## AgBiO3 (space group R-3), (0001) surface
r²SCAN+rVV10 results
work function: 6.33 eV

## Al3MoO6 (space group #206)
r²SCAN+U results
magnetic moment: 0.00 μB/atom

## Ni3AlH (space group #221)
r2SCAN meta-GGA results
density: 7.41 g/cm³
energy above competing phases: -30 meV/atom
cohesive energy: 4.38 eV/atom
states at Fermi level: 0.19 per eV per atom

## Ca2SnS4 (space group #121)
r²SCAN+rVV10 results
volume: 25.1 Å³/atom

## ordered Mg0.5Zn0.5O (space group #156)
derived from AFQMC on cohesion (with the RPA's size correction) results
correlation contribution to the cohesive energy: 1.52 eV per atom

## BaVSe4 (space group #167)
r2SCAN meta-GGA results
magnetic moment: 0.00 μB/atom

## Mn3F8 (space group #14), double counting: following, bands: r2scan, kelvin: 600
r²SCAN+DMFT at 600 K, paramagnetic results
gap of the paramagnet by DMFT: 3.6 eV
paramagnet's largest lasting local moment along one axis by DMFT: 4.90 μB
largest instantaneous local moment along one axis by DMFT: 4.91 μB

## MgScTiS4 (space group #6)
r2SCAN meta-GGA results
bulk modulus: 79 GPa

## MgFeSb4O12 (space group #65)
r²SCAN+U results
bulk modulus: 192 GPa

## NbGeAs (space group P4/nmm)
r2SCAN meta-GGA results
volume: 17.0 Å³/atom

## AgZrO3 (space group #4)
r2SCAN meta-GGA results
calculated band gap: 0.19 eV

## NbCr2C2 (space group P-3m1)
DFT (PBEsol) results
magnetic moment: 0.00 μB/atom

## Bi2Mg9Te6(100) surface (space group #199)
r²SCAN+rVV10 results
surface energy: 0.25 J/m2

## phosphorus pentasulfide (P4S10) (space group #146)
r²SCAN+D4 results
magnetic moment: 0.00 μB/atom

## ThMn3Au2 (space group #191)
r2SCAN meta-GGA results
largest atomic moment: 4.00 μB
magnetisation: 0.00 T
size of the spin polarisation at Fermi level: 0.00 %
lead of parallel spins over the best other order: -136 meV per magnetic atom

## MnNi2Al3 (space group #164)
r2SCAN meta-GGA results
largest atomic moment: 3.36 μB
magnetisation: 0.00 T
size of the spin polarisation at Fermi level: 0.00 %
lead of parallel spins over the best other order: -31 meV per magnetic atom